First-principles data

[DFT (PBE)] Ge7Si (Amm2), B substituting for Si, 1 in 4 (remark: doubtful: it includes the strain energy of another functional's geometry): substitution energy = 0.91 eV
[DFT (PBEsol)] ScAl (R-3m, no. 166), Zn replacing Al, doped at 1 in 16, biaxially strained by +4.5% in the (111) plane: substitution energy = 0.11 eV
[PET-OMAD-S (machine-learned potential)] ordered CoNiSi₃.₅Ge₀.₅ (Fmm2, no. 42), In replacing Si (site 1 of 5), 1 of 14 replaced: substitution energy = 1.54 eV
[vdW-DF-cx] TaIrO₄ (Pmn2₁, no. 31), La replacing Ta, 1 of 4 replaced: substitution energy = -1.71 eV
[revTPSS] Al₂O₃ (R-3, no. 148), In replacing Al (site 1 of 3), 1 of 16 replaced (remark: doubtful: it includes the strain energy of another functional's geometry): substitution energy = 5.09 eV
[DFT (PBE)] ordered Mg₀.₅Cd₀.₅SnO₃ (R3, no. 146), Al replacing Cd, 1 of 4 replaced (remark: doubtful: it includes the strain energy of another functional's geometry): substitution energy = -2.60 eV
[vdW-DF-C09] ordered TaMoS₂.₅Te₁.₅ (Cm, no. 8), Br replacing S (site 3 of 5), 1 of 10 replaced (remark: doubtful: it includes the strain energy of another functional's geometry): substitution energy = -0.02 eV
[DFT-LDA] Al2CTe (R3m), Si substituting for Al (4-fold site), 1 in 32 (remark: doubtful: it includes the strain energy of another functional's geometry): substitution energy = 0.92 eV